Simulation summary

We ran PBEsol on cubic PbTiF6 (No. 225) (-1.5% [001] uniaxial strain) (remark: without LO-TO splitting) and found that its highest Γ-point phonon frequency is 631 cm^-1.